First-principles data

r²SCAN gives substitutional B at the Σ5 (210)[001] symmetric tilt grain boundary in diamond-structure Si (substitutional on Si, 1.9 Å off the boundary plane, supercell charge 0, area per solute 0.99 nm²) (remark: not checked against measurements; a carrier is delocalized, so it depends on the cell's size) a segregation energy relative to a substitutional site in bulk Si (negative = favorable segregation) of -0.12 eV. r2SCAN on HSE06 geometries gives a defect pair of Si-site Be and C-site B in 4H-silicon carbide (space group P63mc) (4H polytype, charge 0, spin 1/2, on the hexagonal site of Si and the quasi-cubic site of C, about Cs symmetry, nucleus: Si with 3 C at 1.87 to 1.90 Å and 1 B at 1.93 Å, 1.93 Å from the atom with the most spin) (remark: this charge is never the stable one; probably depends on the cell's size; the isotropic part lacks core polarization) an isotropic HFCC of ²⁹Si of 10.2 MHz and an A_dip(²⁹Si) (A∥ = A_iso + 2A_dip) of 0.37 MHz. LAK on r2SCAN geometries gives a Ga atom (neighbours O at 1.83, 1.90 and 1.94 Å; nearest metal In at 2.66 Å; 3.15 Å from the defect) with the most spin in its sphere at an O vacancy holding one H (charge 0; as H on metal; the missing O was bonded to 3 In; nearest metals In at 1.9 Å, In at 2.3 Å, In at 2.8 Å, In at 3.1 Å and Ga at 3.1 Å) in amorphous In-Ga-Zn oxide (In:Ga:Zn = 4:1:1) (remark: not checked against measurements; a learned potential made the glass; the structure isn't a minimum in HSE06; the isotropic part lacks core polarization; this form is never the stable one in HSE06) a ⁶⁹Ga isotropic HFC constant of 1064 MHz, a ⁶⁹Ga hyperfine tensor principal component with the smallest absolute value of 1004 MHz, an intermediate-magnitude principal value of the ⁶⁹Ga hyperfine tensor of 1011 MHz and a principal ⁶⁹Ga hyperfine coupling constant of largest magnitude of 1178 MHz. r2SCAN+rVV10 gives polar Pca2₁ HfO2 with cation-site fractions of 9.38% Sc and 9.38% P (0 GPa, Hf26Sc3P3O64 quasirandom supercell, single configuration) a mean net Bader charge of Hf of 2.73 e. RPBE//rev-vdW-DF2 predicts that the reaction Ni(iPr-dad)2* → Ni(CH3CH(CH3)NCHCHNC(CH3)CH3)(iPr-dad)* + H* on Ni/Si-terminated NiSi(111) precovered with 3.9 Cl per nm² (1.54 nm² cell, iPr-dad: 1,4-diisopropyl-1,4-diazabutadiene) (remark: the layer rearranges into a higher form than its reference, and a lower one may exist; the search may have missed a lower arrangement of the layer; any barrier to entering the layer is left out) has an apparent activation energy relative to the gas-phase reactant of 1.65 eV. PBEsol ΔSCF on r2SCAN+rVV10 geometries predicts that a Zr atom (in C9H17N2Zr; bonded to 2 N and 5 C, and to O of the surface) of the adsorbed product of the step O-H* + ZrCp(NMe2)3 → O-Zr(C5H5)(NMe2)2* + HNMe2 on amorphous Ta2O5 with 4.7 OH per nm² (coverage 0.79 per nm²) (remark: its lab check passed, but had no case like this; one small patch, and a learned potential made the glass; the surface is metastable, as it has a lower form; its calibration, in a metal, may not carry over; the product may have lower forms; less sure for a transition metal in a compound) has a binding energy Eb of the zirconium 3d5/2 level with respect to the vacuum level of the surface without adsorbates (calibrated to one measured line) of 185.32 eV. r2SCAN+rVV10 predicts that a 1T-PtSe2-monolayer-supported Re5 cluster (lowest-energy structure found, unreacted with the surface) (remark: this method missed its lab check; rests on an intact structure that is metastable against reacting with the surface) has an average adatom–adatom binding energy per atom of the cluster, isolated-adatom reference (positive = attractive) of 2.38 eV, an energy per atom relative to the bulk metal of 3.39 eV, a per-atom atomisation energy of the adsorbed cluster into gas-phase atoms, leaving the clean slab of 4.57 eV and a dissociation energy into adsorbed 3-atom and 2-atom clusters of 4.60 eV. r²SCAN gives near-interface Ti_Al in an a-Al2O3/a-InGaZnO4 stack (at a depth of 0.5 Å in amorphous Al2O3 from interface 2, 4-fold coordinated by O) (remark: one site in one model; shallow levels aren't counted) a stable charge state across the a-InGaZnO4 band gap of 1 e. LAK on r2SCAN geometries gives an O atom (bonded to 3 In and 1 Zn at 2.09 to 2.16 Å) in amorphous In-Zn oxide (In:Zn = 5:1) (defect-free, quenched sample 4) (remark: such values missed their lab check; a learned potential made the glass) a NQCC C_Q for ¹⁷O of -2.83 MHz. r2SCAN molecular dynamics predicts that the recoil ejection of MgF from the surface of MgO(100) slab, bare before O was replaced by 2 F at 5.7 per nm² (MgF (bridging ligands included) given a 16.85 eV kick normal to and out of the surface, 1 Mg-O, 3 Mg-F and 2 F-Mg bonds to the surface, Mg lying 0.16 Å below the top atom, 1.41 nm² lateral cell, 0 K, one MD run) has a vertical displacement of MgF at 50.87 fs of 3.51 Å, a vertical displacement of MgF at 61.46 fs of 4.01 Å, a vertical displacement of MgF at 73.65 fs of 4.51 Å, a vertical displacement of MgF at 89.45 fs of 5.05 Å, a vertical displacement of MgF at 108.72 fs of 5.55 Å and a vertical displacement of MgF at 131.62 fs of 6.03 Å. r2SCAN+rVV10 on rev-vdW-DF2 geometries predicts that an ordered monolayer of the phosphonic acid C18H39O3P (R-PO(OH)2 → RPO3* + H2, R = octadecyl) on Ta(110) (clean surface) (coverage 5.21 molecules nm⁻², 2 per surface cell) (remark: not checked against measurements) has an energy of reaction per attached molecule starting from the unfunctionalised substrate and the gas (negative if downhill) of -5.43 eV and a work function of the bare surface of 5.02 eV. rev-vdW-DF2 gives CH3CH(ads) → CH2CH(ads) + H(ads) on Al-terminated Ni2Al3(10-11) (remark: not checked against measurements) a surface reaction energy ΔE, each adsorbate in its own cell of 0.18 eV.